Simulation summary

Crystal & Case & Functional & Remark & Molecular adsorption energy (negative if bound) [eV] \\
\hline
bare W(110) & tricarbonyl(trimethylenemethane)ruthenium adsorbed on a full inhibitor layer of acetylacetone (enol) (bound by Hacac → C5H7O2* + ½ H2; 2.7 per nm²), less one molecule per cell,, 1.48 nm² cell & rev-vdW-DF2//r²SCAN+rVV10 & not checked against measurements & -4.27 \\
amorphous HfO$_{2}$ surface with an OH density of 6.7 nm⁻² & bis(ethylcyclopentadienyl)ruthenium adsorbed on a full inhibitor layer of butylphosphonic acid (bound by BuPO3H2 + OH* → PC4H10O3* + H2O; 3.3 per nm²), less one molecule per cell,, surface cell area 1.19 nm² & r²SCAN+rVV10 & not checked against measurements; one patch of a glass that a learned potential made & -1.30 \\
SiOCH model surface of methylated a-SiO$_{2}$ (2.8 Si-CH$_{3}$/nm², 1.4 OH/nm²) & Hf(NO3)4 adsorbed, surface cell area 1.45 nm² & ωB97M-V//r²SCAN+rVV10 & not checked against measurements; one patch of a glass that a learned potential made; the slab may have a lower form & -1.14 \\
clean (111) surface of copper & methoxo(methyl)bis(methylcyclopentadienyl)hafnium adsorbed on a full inhibitor layer of butanethiol (bound by BuSH → C4H9S* + ½ H2; 6.1 per nm²), surface cell area 1.48 nm² & optB88-vdW//r²SCAN+rVV10 & not checked against measurements & -0.78 \\